Simulation summary

r²SCAN gives Ba6AuSn2 (P21/c) a field gradient Vzz (Sn) of -6.30 ×10²¹ V/m² and a field gradient's asymmetry (Sn) of 0.69.
r²SCAN predicts that CsGeH3 (Pnma) has a field gradient Vzz (Cs) of -0.98 ×10²¹ V/m², a field gradient's asymmetry (Cs) of 0.20, a quadrupole coupling size (Cs) of 0.081 MHz, a highest NQR line (Cs) of 0.017 MHz, a field gradient Vzz (Ge) of -14.5 ×10²¹ V/m² and a field gradient's asymmetry (Ge) of 0.09.
r²SCAN predicts that Ta3V8Al intermetallic (R3m) has a field gradient Vzz (Al) of 0.17 ×10²¹ V/m², a field gradient's asymmetry (Al) of 0.00, a quadrupole coupling size (Al) of 0.609 MHz and a highest NQR line (Al) of 0.183 MHz.
r²SCAN gives Ag2BiSbSe4 (Imma) a field gradient Vzz (Bi) of -2.80 ×10²¹ V/m², a field gradient's asymmetry (Bi) of 0.28, a quadrupole coupling size (Bi) of 28.5 MHz, a highest NQR line (Bi) of 4.73 MHz, a field gradient Vzz (Sb) of -0.95 ×10²¹ V/m² and a field gradient's asymmetry (Sb) of 0.32.
r²SCAN gives lithium plutonium hafnium selenide (Li3Pu2HfSe6) (C2/m) a field gradient Vzz (Hf) of -4.10 ×10²¹ V/m², a field gradient's asymmetry (Hf) of 0.14, a quadrupole coupling size (Hf) of 334 MHz and a highest NQR line (Hf) of 71.4 MHz.
r²SCAN gives sodium yttrium zirconium sulfide (Na3Y3ZrS8) (R-3m) a field gradient Vzz (Na) of -0.20 ×10²¹ V/m², a field gradient's asymmetry (Na) of 0.19, a quadrupole coupling size (Na) of 0.515 MHz, a highest NQR line (Na) of 0.259 MHz, a field gradient Vzz (Y) of 2.29 ×10²¹ V/m² and a field gradient's asymmetry (Y) of 0.04.
r²SCAN gives CsKZnSn (P21/m) a field gradient Vzz (Sn) of -2.24 ×10²¹ V/m² and a field gradient's asymmetry (Sn) of 0.35.
r²SCAN gives TbMn4Al8 intermetallic (I4/mmm) a field gradient Vzz (Mn) of -3.09 ×10²¹ V/m², a field gradient's asymmetry (Mn) of 0.47, a quadrupole coupling size (Mn) of 24.7 MHz and a highest NQR line (Mn) of 7.11 MHz.